Simulation summary

## Zr3NbGa2C2 in P-3m1
PBEsol+DMFT results
computed bandgap energy: 0.00 eV

## V$_{6}$Fe$_{11}$B$_{5}$ in C2/m
PBE results
volume per atom: 10.3 A^3/atom

## Li$_{2}$TeF$_{6}$ in P312
DD-r2SCANH results
computed bandgap energy: 6.62 eV

## Al$_{2}$W$_{2}$O$_{7}$ in C2/m
PBEsol results
remark: without LO-TO splitting
highest Γ-point phonon frequency: 829 cm^-1

## C2H10N2O5 in P21212, at 8 GPa
HSE06+D3(BJ) results
computed bandgap energy: 4.90 eV

## TlAuSe in P4/nmm
TPSS results
remark: doubtful: it includes the strain energy of another functional's geometry
formation enthalpy: -0.07 eV atom⁻¹

## ZrPt$_{2}$S$_{6}$ in C2/m
vdW-DF-C09 results
computed bandgap energy: 0.78 eV

## SeO$_{2}$ in P4$_{2}$/mbc
r2SCAN+D4 results
threshold energy for strong absorption (10 per micrometer): 4.395 eV
reflectance at 589 nm: 13.25 %
real part of the complex refractive index at 589 nm: 2.145
absorption index k at 589 nm: 0.000
real part of the complex refractive index at 193 nm: 1.896
absorption index k at 193 nm: 1.274
experiment: refractive index = 1.76 (at 589 nm)